According to MACE-MPA-0 (machine-learned potential), WPt5Pd2 in Fmmm has a volume of 15.5 Å³/atom.
At the BEEF-vdW level, Co3Fe3MnPt in Pmm2 (+0.8% biaxial strain in the (010) plane) shows a net magnetic moment of 2.10 μB/atom.
According to hybrid DFT (HSE06), Ag3S3TaTe in R3m has a volume of 30.0 Å³/atom.
At the vdW-DF3-opt1 level, ordered Ga0.8Al0.2P0.4As0.6 in Imm2 (+2.4% biaxial strain in the (010) plane) shows a mean electron effective mass of 0.05 m_e.